With HSE06 hybrid DFT, we obtain for ordered Hg₀.₄Cd₀.₆S₀.₂Se₀.₈ (R3m, #160) a density of 6.330 g/cm³, a mean distance to the nearest neighbour of 2.631 Å, a lattice constant a of 4.319 Å, a lattice constant c of 52.93 Å and a mean distance from the Cd site to its 4 nearest neighbours of 2.646 Å.

With HSE06+D3(BJ), we obtain for TaMo₃S₇Te (P3m1, #156) (remark: doubtful: it includes the strain energy of another functional's geometry) an energy of formation of -0.97 eV per atom.

Calculations on Ti₃Mn₈Al (P3m1, #156) with MACE-MPA-0 (machine-learned potential) yield a lowest optical phonon at the zone centre (negative if imaginary) of 93.32 cm⁻¹.

Calculations on C₇H₉N (Fdd2, #43) with HSE06+D3(BJ) (remark: doubtful: it includes the strain energy of another functional's geometry) yield an energy of formation of -0.10 eV per atom.

With MACE-MPA-0 (machine-learned potential), we obtain for FeAg₁₂In₃ (P4/mmm, #123) (remark: without LO-TO splitting) a top optical phonon of 159 cm⁻¹.

Calculations on Ti₃V₂N₄ (C2/m, #12) (under an applied pressure of 8 GPa) with GGA-PBEsol yield a density of states within about 0.2 eV of the Fermi level of 0.285 states/eV per atom.

Calculations on PbMgF₄ (Cmcm, #63) with vdW-DF2 yield a computed smallest direct gap of 4.910 eV.

With GGA-PBEsol, we obtain for RuCo₄NiPt₂ (R3̄m, #166) a density of states within about 0.2 eV of the Fermi level of 1.798 states/eV per atom, a spin polarisation near the Fermi level of -49.01 % and a largest spin moment on one atom of 1.785 μB.

With MACE-MPA-0 (machine-learned potential), we obtain for NaMnPO₅ (P1̄, #2) a lowest optical phonon at the zone centre (negative if imaginary) of 47.92 cm⁻¹.

Calculations on PbGeAs₂ (I4̄2d, #122) (at the lattice parameters of CdGeAs₂) with r2SCAN meta-GGA yield a density of states within about 0.2 eV of the Fermi level of 0.338 states/eV per atom.

Calculations on Zr3VO (Cmcm) (spins ferromagnetic) with DFT-LDA yield a net moment of 0.26 μB per atom.

Calculations on ordered ZrMo₁.₅W₀.₅O₈ (P1, #1) (+0.5% (001) biaxial strain) with r2SCAN meta-GGA yield a lattice constant a of 7.026 Å, a lattice constant b of 7.032 Å, a lattice constant c of 7.491 Å, a density of 5.224 g/cm³, a mean distance to the nearest neighbour of 1.835 Å and a shortest distance from W to its first shell of neighbours of 1.717 Å.